Sc₃RhGa₅ (Amm2)
functional: r2SCAN
4p-projected electron count per Ga site in the occupied bands: 2.4
centroid of the occupied Ga 4p PDOS (EF = 0): -3.13 eV

ScGaAl (P6̄m2)
functional: r2SCAN
Sc 3d projected DOS at the Fermi level (states/eV per Sc atom): 0.68
Ga 4s projected DOS at the Fermi level (states/eV per Ga atom): 0.020
Ga 4p projected DOS at the Fermi level (states/eV per Ga atom): 0.18
Al 3p projected DOS at the Fermi level (states/eV per Al atom): 0.17

TlPb2NpCl8 (P2/m)
functional: r2SCAN+U
6d-projected electron count per Np site in the occupied bands: 1.6
5f-projected electron count per Np site in the occupied bands: 4.2
occupied Np 5f band centre relative to the VBM: -0.31 eV
3p-projected electron count per Cl site in the occupied bands: 5.4
occupied Cl 3p band centre relative to the VBM: -3.02 eV

CrMn₂AlC (P4/mmm)
functional: r2SCAN
absorption cross section per unit volume of a small sphere in water from 400 to 700 nm: 14 μm²/μm³
absorption cross section per unit volume of a small sphere in water from 700 to 1350 nm: 5.0 μm²/μm³

Ag₆Mo₂O₇ClF₃ (P3m1)
functional: r2SCAN
effective hole mass parallel to the ab plane: 2.1 m_e
mh* along c: 2.5 m_e

Y3Pt7Si4 (C2/m)
functional: r2SCAN
NN Pt–Si separation: 2.41 Å
NN Y–Si separation: 2.94 Å

CoMnS₄ (P2₁/c)
functional: r2SCAN
Mn NQCC (absolute value): 39.3 MHz
highest-frequency Mn NQR line: 11.2 MHz

skutterudite PrFe₄As₁₂
functional: r2SCAN
NN Fe–As separation: 2.35 Å
NN Pr–As separation: 3.13 Å

TlIBr2 (R-3m)
functional: r2SCAN+rVV10
calculated lowest direct bandgap: 1.98 eV
calculated SOC-corrected band gap: 1.37 eV

NiCr₅O₉ (P3̄)
functional: r2SCAN+U
cell volume per atom: 9.7 Å³ per atom

Pt₂CuGa₃ (R3̄c)
functional: r2SCAN
formation enthalpy: -0.49 eV/atom

In₇Sn₂Bi₃ (P2/m)
functional: r2SCAN+rVV10
cell volume per atom: 27.9 Å³ per atom

CaMg₃Au₂ (Pmc2₁)
functional: r2SCAN
L*: 87
CIELAB red-green coordinate a*: 0.00
b* (CIELAB color): 0.00
C*: 0.00

Fe₃GaAs (P6̄m2)
functional: r2SCAN
worst-axis ρ0λ: 15.6 ×10⁻¹⁶ Ω m²
current spin polarization: 71 %

DyTm₂N₃ (P3̄m1)
functional: r2SCAN
formation enthalpy: -2.08 eV/atom

C6H10N4O8S2Zn (P-1)
functional: r2SCAN+rVV10
elastic stiffness constant C45: 0.1 GPa
elastic stiffness constant C46: 0.0 GPa
elastic stiffness constant C56: -3.8 GPa